Simulation summary

r2SCAN+rVV10 on rescaled PBEsol geometries run on cubic TiN (titanium nitride) (Fm-3m, cubic), (7 11 9) face, stepped surface vicinal to N-ended (111), unreconstructed, first excited edge termination in PBEsol at mid-range μ, 2-fold coordinated N as least-coordinated atom, stoichiometric edge (remark: not checked against measurements) finished: work function = 6.75 eV
LDA on rescaled PBEsol geometries run on Co (P63/mmc), (30-34) surface, unreconstructed, terrace ending in a close pair of planes, vicinal to (10-11), second lowest-energy edge termination in PBEsol, whose least coordinated atom is Co with 7 neighbours (remark: not checked against measurements) finished: work function = 5.12 eV [experimental value: Co (phase not stated): work function = 5 eV (typical literature value)]